DFT results

- splitting of chemisorbed SiCl3CH3 into adsorbed SiCl2CH3 and a chlorine adatom on Si-terminated WSi2(112) with the tetragonal structure: RPBE//rev-vdW-DF2 Ea,app (from the gas-phase reactant) 1.16 eV
- reaction N2H4* → 2 NH2* on Ir(111) precovered with 1.9 (MeCp) per nm², 1.61 nm² surface supercell: optB88-vdW//rev-vdW-DF2 (remark: the same calculation in rev-vdW-DF2 missed its lab check on clean surfaces' barriers; any barrier to entering the layer is left out) Ea,app (from the gas-phase reactant) -0.94 eV
- reaction Ni(acac)2* → Ni(CH3C(O)CC(CH3)O)(acac)* + H* on Al/Ni-terminated NiAl(110) precovered with 12.2 Al per nm², 1.64 nm² cell, acac: acetylacetonate: r²SCAN+rVV10//rev-vdW-DF2 (remark: the same calculation in rev-vdW-DF2 missed its lab check on clean surfaces' barriers) Ea,app (from the gas-phase reactant) -2.14 eV
- reaction Ru(CH2CHCHCH2)(PhEt)* → Ru(CH2CHCHCH2)* + PhEt* on Ru(0001) precovered with 7.5 NH per nm², 1.59 nm² cell, PhEt: ethylbenzene: RPBE//rev-vdW-DF2 (remark: the saddle is mainly another motion than the bond's breaking) Ea,app (from the gas-phase reactant) 3.00 eV, ΔETS relative to the clean surface (gas-phase reference for both) 3.32 eV
- the reaction NH3* → NH2* + H* on Mo(110) precovered with 1.1 C6H6 per nm², 1.75 nm² cell: rev-vdW-DF2 (remark: this method missed its lab check on clean surfaces' barriers; any barrier to entering the layer is left out) Ea,app (from the gas-phase reactant) -0.26 eV
- the reaction SiCl4* → SiCl3* + Cl* on Si-terminated TiSi(210) (axes b < c < a): RPBE//rev-vdW-DF2 Ea,app (from the gas-phase reactant) 0.74 eV
- the reaction SiH3CH3* → CH3* + SiH3* on Si-terminated PtSi(011) (axes b < a < c): RPBE//rev-vdW-DF2 Ea,app (from the gas-phase reactant) 1.71 eV
- dissociation of SiF3I* into SiF3* and I* on Si-terminated hexagonal MoSi2(10-11): RPBE//rev-vdW-DF2 Ea,app (from the gas-phase reactant) 0.74 eV
- the reaction CHF3* → CF3* + H* on Rh(111): RPBE//rev-vdW-DF2 Ea,app (from the gas-phase reactant) 1.35 eV
- the reaction Al(iPr-amd)Cl2* → Al(iPr-amd)Cl* + Cl* on Al/Co-terminated CoAl(110), iPr-amd: N,N'-diisopropylacetamidinate: r²SCAN+rVV10//rev-vdW-DF2 (remark: the same calculation in rev-vdW-DF2 missed its lab check; the slab's lower magnetic state isn't used) Ea,app (from the gas-phase reactant) -1.69 eV
- SiI3N(C(CH3)(NCH(CH3)2))(CH(CH3)2)* → SiI2N(C(CH3)(NCH(CH3)2))(CH(CH3)2)* + I* on the Co/Si-terminated CoSi(100) surface: RPBE//rev-vdW-DF2 (remark: only an estimate, as no saddle converged) Ea,app (from the gas-phase reactant) -0.06 eV
- reaction Si3H8* → SiH3SiHSiH3* + H* on Ru/Si-terminated CsCl-type RuSi(110) precovered with 1.2 dmbd per nm², 1.7 nm² cell, dmbd: 2,3-dimethylbutadiene: RPBE//rev-vdW-DF2 (remark: the surface itself rearranges) Ea,app (from the gas-phase reactant) -1.20 eV
- reaction Ti(CH3)2Cp2* → Ti(CH3)Cp2* + CH3* on Si-terminated C54-TiSi2(111): RPBE//rev-vdW-DF2 (remark: the barrier may be too low, as DFT didn't follow the whole path) Ea,app (from the gas-phase reactant) 0.50 eV
- *AlH2F → *AlHF + *H on the Al/Ir-terminated IrAl(110) facet: optB88-vdW//rev-vdW-DF2 (remark: the same calculation in rev-vdW-DF2 missed its lab check) Ea,app (from the gas-phase reactant) -3.19 eV
- surface reaction Ni(CO)4_ads → Ni(CO)3_ads + CO_ads on NiSi2(111), Si termination: RPBE//rev-vdW-DF2 Ea,app (from the gas-phase reactant) 1.18 eV
- reaction AlH3(N(CH3)3)* → AlH2(N(CH3)3)* + H* on Al-terminated θ-CuAl2(001) precovered with 2.2 acac per nm², 1.83 nm² cell, acac: acetylacetonate: r²SCAN+rVV10//rev-vdW-DF2 (remark: the same calculation in rev-vdW-DF2 missed its lab check on clean surfaces' barriers; the layer has a lower arrangement that the search missed; the barrier may be too high, as the path starts above the reactants' lowest state; the layer rearranges into a higher form than its reference, and a lower one may exist) Ea,app (from the gas-phase reactant) -0.39 eV